{"compound": "HfF₄(100) with one added HfF₄ unit", "system": "reaction Hf* + 4 F* + Hacac(g) → HfF3(acac)(g) + HF(g) at the added Hf atom (originally bonded to 6 F), 1.52 nm² supercell", "method": "HSE06-D3(BJ)//r2SCAN+rVV10", "remark": "r2SCAN+rVV10 missed its lab check on which materials etch", "overall reaction energy per atom removed [eV]": 1.40}
{"compound": "fluorinated bixbyite In2O3(111), with 3.4 F per nm²", "system": "reaction In* + 3 F* + 2 Hhfac(g) → In vacancy + InF(hfac)2(g) + 2 HF(g) at a top In atom (originally bonded to 3 O and 3 F), 1.78 nm² cell", "method": "ωB97M-V//r2SCAN+rVV10", "remark": "r2SCAN+rVV10 missed its lab check on which materials etch", "overall reaction energy per atom removed [eV]": 5.31}
{"compound": "α-phase AlF₃(112̄0)", "system": "reaction Al* + 3 F* + 2 HCl(g) → Al vacancy + AlFCl2(g) + 2 HF(g) at a top Al atom (originally bonded to 5 F), 1.39 nm² supercell", "method": "RPBE//r2SCAN+rVV10", "remark": "r2SCAN+rVV10 missed its lab check on which materials etch", "overall reaction energy per atom removed [eV]": 2.64}
{"compound": "periodic bulk crystal of Ga₂O₃", "space_group": "C2/m", "system": "etch reaction 1/2 Ga2O3(s) + 3 HCl(g) + TMEDA(g) → GaCl3(TMEDA)(g) + 1.5 H2O(g) (TMEDA = tetramethylethylenediamine)", "method": "rev-vdW-DF2//r2SCAN+rVV10", "remark": "only r2SCAN+rVV10 has a lab check's verdict", "overall reaction energy per atom removed [eV]": -1.68}
{"compound": "F-terminated bixbyite Y₂O₃(111) (3.1 F nm⁻²)", "system": "reaction Y* + 3 F* + 2 Hacac(g) → Y vacancy + YF(acac)2(g) + 2 HF(g) at a top Y atom (originally bonded to 3 O and 3 F), 1.94 nm² supercell", "method": "rev-vdW-DF2//r2SCAN+rVV10", "remark": "r2SCAN+rVV10 missed its lab check on which materials etch", "overall reaction energy per atom removed [eV]": 6.82}
{"compound": "fluorinated α-Al₂O₃(0001), θ(F) = 15.3 nm⁻²", "system": "reaction Al* + 3 F* + 3 SiBr4(g) → Al vacancy + AlBr3(g) + 3 SiFBr3(g) at a top Al atom (originally bonded to 3 O and 3 F), 1.37 nm² supercell", "method": "r2SCAN+rVV10", "remark": "this method missed its lab check on which materials etch", "overall reaction energy per atom removed [eV]": 3.88}
{"compound": "(1̄11)-oriented β-ZrF₄ surface", "system": "reaction Zr* + 4 F* + 3 Hacac(g) → Zr vacancy + ZrF(acac)3(g) + 3 HF(g) at a top Zr atom (originally bonded to 6 F), 1.80 nm² supercell", "method": "ωB97M-V//r2SCAN+rVV10", "remark": "r2SCAN+rVV10 missed its lab check on which materials etch", "overall reaction energy per atom removed [eV]": 2.33}
{"compound": "GaF3(01-12) at its fivefold site", "system": "reaction Ga* + 3 F* + 3 HCOOH(g) → Ga vacancy + Ga(HCOO)3(g) + 3 HF(g) at a top Ga atom (originally bonded to 5 F), 2.01 nm² cell", "method": "HSE06-D3(BJ)//r2SCAN+rVV10", "remark": "r2SCAN+rVV10 missed its lab check on which materials etch", "overall reaction energy per atom removed [eV]": 3.64}